Calculated properties

interstitial H near the HfO₂/Ge(001) interface, 1.4 Å into the amorphous HfO2 from interface 2, the lower (001) face of Ge against HfO2, bonded to 1 O at charge +1, bonded to 2 Hf at charge -1
functional: HSE06
remark: one site in one model; shallow levels aren't counted
defect charge stable across the Ge bandgap: 1 e